Compound & Case & Method & Remark & Result \\
\hline
interfacial Si dangling bond with two Si and one O neighbours at SiO$_{2}$ on Si$_{0.75}$Ge$_{0.25}$(001) coherently strained to Si & 0.7 Å into the Si0.75Ge0.25 from interface 2, total charge 0, reaction: Si• + H2 → Si-H + H & r2SCAN + harmonic transition-state theory & one path at one site in one model; the released atom ends up bonded, not free; only H's modes are counted; no tunnelling; the same calculation in HSE06 missed its lab check & kinetic isotope effect on the forward rate, hydrogen over deuterium (at 125 °C) 4.7; kinetic isotope effect on the forward rate, hydrogen over deuterium (at 400 °C) 2.9; kinetic isotope effect on the reverse rate, hydrogen over deuterium (at 125 °C) 3.6; kinetic isotope effect on the reverse rate, hydrogen over deuterium (at 400 °C) 2.2 \\
an O vacancy near the interface of Al2O3 on cation-terminated In0.5Ga0.5As(001) & 2.0 Å into the amorphous Al2O3 from interface 1, the upper cation-terminated (001) face of In0.5Ga0.5As against Al2O3, total charge +1, reaction: H in the O vacancy → the vacancy + H on a nearby anion & r2SCAN + harmonic transition-state theory & one path at one site in one model; the reactants have a lower arrangement; only H's modes are counted; no tunnelling; not checked against measurements & kinetic isotope effect on the forward rate, hydrogen over deuterium (at 125 °C) 1.9; kinetic isotope effect on the forward rate, hydrogen over deuterium (at 400 °C) 1.6 \\
C_3≡Si• defect near the interface of SiO$_{2}$ on the polar faces of 4H-SiC & 0.8 Å into the 4H-SiC from interface 1, the Si face, (0001), of 4H-SiC against SiO2, total charge 0, reaction: Si-H + H2O → Si-OH + H2 & r2SCAN + harmonic transition-state theory & one path at one site in one model; only H's modes are counted; no tunnelling; not checked against measurements & kinetic isotope effect on the forward rate, hydrogen over deuterium (at 125 °C) 3.4; kinetic isotope effect on the forward rate, hydrogen over deuterium (at 400 °C) 1.9; kinetic isotope effect on the reverse rate, hydrogen over deuterium (at 125 °C) 1.2; kinetic isotope effect on the reverse rate, hydrogen over deuterium (at 400 °C) 1.3 \\
a regular Si-O bond near the interface of amorphous SiO2 on amorphous InGaZnO4 (model 2) & 2.1 Å into the amorphous SiO2 from interface 1, total charge 0, reaction: Si-O + HCl → Si-Cl + H-O & r2SCAN + harmonic transition-state theory & one path at one site in one model; may include a change elsewhere in the stack; only H's modes are counted, with one too many at the saddle; no tunnelling; not checked against measurements & kinetic isotope effect on the forward rate, hydrogen over deuterium (at 125 °C) 0.7; kinetic isotope effect on the forward rate, hydrogen over deuterium (at 400 °C) 0.9; kinetic isotope effect on the reverse rate, hydrogen over deuterium (at 125 °C) 1.3; kinetic isotope effect on the reverse rate, hydrogen over deuterium (at 400 °C) 1.2 \\